{"compound": "NiO", "space_group": "I4/m", "system": "on the lattice of SnO", "method": "r2SCAN+rVV10", "mean distance to the nearest neighbour [Å]": 1.858, "mean distance from the Ni site to its 3 nearest neighbours [Å]": 1.861}
{"compound": "rhombohedral Na1 O4 U1", "space_group": "R3̄m", "system": "+3.6% (0001) biaxial strain, out-of-plane dimension fixed", "method": "DFT-r2SCAN", "mean distance to the nearest neighbour [Å]": 2.149, "shortest distance from O to its first shell of neighbours [Å]": 1.840, "longest distance from O to its first shell of neighbours [Å]": 2.386}
{"compound": "monoclinic Co1 Nb2 Ru8 Ta1", "space_group": "Cm", "system": "-1.5% (001) biaxial strain, out-of-plane dimension fixed", "method": "DFT-r2SCAN", "mean distance to the nearest neighbour [Å]": 2.669, "shortest distance from Ru to its first shell of neighbours [Å]": 2.655, "longest distance from Ru to its first shell of neighbours [Å]": 2.767}
{"compound": "trigonal Ba1 Mn1 O6 Os1", "space_group": "P312", "system": "120° magnetic spiral", "method": "DFT-PBEsol", "mean distance to the nearest neighbour [Å]": 1.973}
{"compound": "hexagonal Fe3 Sn1", "space_group": "P6₃/mmc", "system": "in the Fe₃Ga lattice", "method": "DFT-PBEsol", "mean distance to the nearest neighbour [Å]": 2.429, "mean distance from the Sn site to its 12 nearest neighbours [Å]": 2.567}
{"compound": "orthorhombic Ca1 Pd1 Si3", "space_group": "Cmmm", "system": "in the CaNiSi₃ lattice", "method": "DFT-r2SCAN", "mean distance to the nearest neighbour [Å]": 2.429, "mean distance from the Pd site to its 5 nearest neighbours [Å]": 2.339}
{"compound": "orthorhombic Al1 Ba4 Zn3", "space_group": "Pmm2", "system": "+1.5% shear, axes [100] and [001]", "method": "DFT-r2SCAN", "mean distance to the nearest neighbour [Å]": 2.952, "shortest distance from Zn to its first shell of neighbours [Å]": 2.482, "longest distance from Zn to its first shell of neighbours [Å]": 2.499}
{"compound": "orthorhombic C1 N2 Nb2 W2", "space_group": "Imm2", "system": "in the Nb₂Cr₂CN₂ lattice", "method": "DFT-r2SCAN", "mean distance to the nearest neighbour [Å]": 2.110, "mean distance from the W site to its first shell of neighbours [Å]": 2.149}
{"compound": "trigonal Ag2 Se1 Sr1 Te1", "space_group": "P3m1", "system": "+3% (101̄0) biaxial strain, out-of-plane dimension fixed", "method": "DFT-HSE06", "mean distance to the nearest neighbour [Å]": 2.915, "shortest distance from Te to its first shell of neighbours [Å]": 2.886, "longest distance from Te to its first shell of neighbours [Å]": 2.898}
{"compound": "monoclinic Au5 Ir1", "space_group": "C2/m", "method": "DFT-r2SCAN", "remark": "doubtful: the k-mesh, or the interpolation on it, may be too coarse", "mean distance to the nearest neighbour [Å]": 2.820, "lattice constant a [Å]": 12.54, "lattice constant b [Å]": 2.822, "lattice constant c [Å]": 5.916}
{"compound": "orthorhombic Hf1 Ni4 V1", "space_group": "Pmmn", "system": "in the VMoNi₄ lattice", "method": "DFT-r2SCAN", "mean distance to the nearest neighbour [Å]": 2.437, "mean distance from the Hf site to its 12 nearest neighbours [Å]": 2.572}
{"compound": "orthorhombic B4 V1 W1", "space_group": "Pmmm", "system": "under uniaxial strain of +2% in the [100] direction, other dimensions fixed", "method": "DFT-r2SCAN", "mean distance to the nearest neighbour [Å]": 1.942, "shortest distance from W to its first shell of neighbours [Å]": 2.360, "longest distance from W to its first shell of neighbours [Å]": 2.374}
{"compound": "orthorhombic Al1 Cu1 Zr1", "space_group": "Imma", "system": "under uniaxial strain of +3% in the [010] direction, other dimensions fixed", "method": "DFT-r2SCAN", "mean distance to the nearest neighbour [Å]": 2.717, "shortest distance from Cu to its first shell of neighbours [Å]": 2.557, "longest distance from Cu to its first shell of neighbours [Å]": 2.595}
{"compound": "rhombohedral Co3 Fe2 Ni2", "space_group": "R3m", "system": "in the Ru₂Co₃Ni₂ lattice", "method": "DFT-r2SCAN", "mean distance to the nearest neighbour [Å]": 2.522, "mean distance from the Fe site to its 12 nearest neighbours [Å]": 2.568}
{"compound": "ScSb2O4Cl", "space_group": "P4/mmm", "system": "on the lattice of LuSb2O4Cl", "method": "DFT-r2SCAN", "mean distance to the nearest neighbour [Å]": 2.314, "mean distance from the Sc site to its 8 nearest neighbours [Å]": 2.276}
{"compound": "tetragonal Ag1 Cu2 P1 Se4", "space_group": "P4̄2m", "system": "in the AgCu₂VSe₄ lattice", "method": "DFT-PBEsol", "mean distance to the nearest neighbour [Å]": 2.451, "mean distance from the P site to its 4 nearest neighbours [Å]": 2.516}
{"compound": "tetragonal Co1 Ge4 Ni3 Ti4", "space_group": "I4̄2m", "system": "in the Zr₄CoNi₃Ge₄ lattice", "method": "DFT-r2SCAN", "mean distance to the nearest neighbour [Å]": 2.570, "mean distance from the Ti site to its 9 nearest neighbours [Å]": 2.765}
{"compound": "orthorhombic Ge1 Mn1 O2", "space_group": "Cmc2₁", "system": "+2% (010) biaxial strain, out-of-plane dimension fixed", "method": "r2SCAN+rVV10", "mean distance to the nearest neighbour [Å]": 1.937, "shortest distance from Ge to its first shell of neighbours [Å]": 1.907, "longest distance from Ge to its first shell of neighbours [Å]": 1.917}
{"compound": "trigonal As2 Ba1 Zn2", "space_group": "P3̄m1", "system": "+2% (0001) biaxial strain, out-of-plane dimension fixed", "method": "DFT-r2SCAN", "mean distance to the nearest neighbour [Å]": 2.732, "shortest distance from Zn to its first shell of neighbours [Å]": 2.584, "longest distance from Zn to its first shell of neighbours [Å]": 2.613}
{"compound": "tetragonal Co1 Pt1 Si2 Sr2", "space_group": "P4̄m2", "system": "+1.6% (001) biaxial strain, out-of-plane dimension fixed", "method": "DFT-r2SCAN", "mean distance to the nearest neighbour [Å]": 2.650, "shortest distance from Sr to its first shell of neighbours [Å]": 3.203, "longest distance from Sr to its first shell of neighbours [Å]": 3.408}
{"compound": "BaLi4Sb2", "space_group": "R-3m", "system": "+6.75% shear strain between [0001] and [11-20]", "method": "DFT-r2SCAN", "mean distance to the nearest neighbour [Å]": 2.897, "shortest distance from Li to its first shell of neighbours [Å]": 2.766, "longest distance from Li to its first shell of neighbours [Å]": 3.269}
{"compound": "tetragonal Br1 Cl14 Sb3", "space_group": "I4/m", "system": "in the P₃Cl₁₄Br lattice", "method": "DFT-HSE06", "mean distance to the nearest neighbour [Å]": 2.360, "mean distance from the Sb site to its first shell of neighbours [Å]": 2.306}
{"compound": "C3H9ClSi", "space_group": "P21/m", "system": "+3% biaxial strain in the (100) plane, other dimensions held", "method": "HSE06+D3", "mean distance to the nearest neighbour [Å]": 1.219, "shortest distance from Cl to its first shell of neighbours [Å]": 2.100, "longest distance from Cl to its first shell of neighbours [Å]": 2.100}
{"compound": "trigonal Ba1 Mg2 O8 P2", "space_group": "P3̄", "system": "-3% (0001) biaxial strain, out-of-plane dimension fixed", "method": "DFT-HSE06", "mean distance to the nearest neighbour [Å]": 1.662, "shortest distance from O to its first shell of neighbours [Å]": 1.502, "longest distance from O to its first shell of neighbours [Å]": 1.531}
{"compound": "trigonal diplutonium trioxide", "space_group": "P3̄m1", "system": "under uniaxial strain of +3.6% in the [112̄0] direction, other dimensions fixed", "method": "DFT-PBEsol", "mean distance to the nearest neighbour [Å]": 2.335, "shortest distance from O to its first shell of neighbours [Å]": 2.277, "longest distance from O to its first shell of neighbours [Å]": 2.633}
{"compound": "hexagonal Ge2 Hf3 Ni3 Si1", "space_group": "P6̄2m", "system": "in the Hf₃Ti₃Ge₂Si lattice", "method": "DFT-r2SCAN", "mean distance to the nearest neighbour [Å]": 2.661, "mean distance from the Ni site to its 12 nearest neighbours [Å]": 2.906}
{"compound": "orthorhombic Cd3 S1 Te2", "space_group": "Imm2", "system": "in the Hg₃STe₂ lattice", "method": "DFT-PBEsol", "mean distance to the nearest neighbour [Å]": 2.641, "mean distance from the Cd site to its 4 nearest neighbours [Å]": 2.735}
{"compound": "Ag8SbP2", "space_group": "C2/m", "system": "on the lattice of Pd8SbP2", "method": "DFT-r2SCAN", "mean distance to the nearest neighbour [Å]": 2.433, "mean distance from the Ag site to its 2 nearest neighbours [Å]": 2.458}
{"compound": "monoclinic Au3 Co3 Sn2", "space_group": "Pm", "system": "under uniaxial strain of +2% in the [010] direction, other dimensions fixed", "method": "DFT-PBEsol", "mean distance to the nearest neighbour [Å]": 2.629, "shortest distance from Co to its first shell of neighbours [Å]": 2.577, "longest distance from Co to its first shell of neighbours [Å]": 3.431}
{"compound": "cubic In3 N4 Y1", "space_group": "Pm3̄m", "system": "in the ScIn₃N₄ lattice", "method": "DFT-r2SCAN", "mean distance to the nearest neighbour [Å]": 2.315, "mean distance from the Y site to its 6 nearest neighbours [Å]": 2.315}
{"compound": "CoOF", "space_group": "P41212", "system": "spins up-down-up-down", "method": "DFT-PBEsol", "mean distance to the nearest neighbour [Å]": 1.836}
{"compound": "Ga3AlN3As", "space_group": "Pm", "system": "on the lattice of Ga3AlN3P", "method": "DFT-r2SCAN", "mean distance to the nearest neighbour [Å]": 1.990, "mean distance from the As site to its 4 nearest neighbours [Å]": 2.283}